## chalcopyrite CuGaS$_2$(101) slab in I$\bar{4}$2d, tetragonal, S-terminated, with Ga, S and Ga beneath, from the bulk band edges
r²SCAN results
electron affinity (EA): 4.14 eV

## Y5Ir2O12 in C2/m, (001) surface, ending in half a plane of Ir over 2 O
r²SCAN results
surface relaxation Δz of the outer Ir atoms (relative to the slab center, outward positive): -0.86 Å

## monoclinic Ag$_2$ZnIn$_2$S$_5$(010) slab in Cm, monoclinic, Ag$_2$ZnIn$_2$S$_5$-terminated, with Ag$_2$ZnIn$_2$S$_5$ beneath, from the bulk band edges
r²SCAN results
IP: 5.55 eV

## monoclinic NiCr$_2$Se$_4$(100) slab in C2/m, monoclinic, terminated by half a plane of Ni, with Se beneath
r²SCAN results
half the trace of the surface stress tensor (tensile positive): 0.4 N/m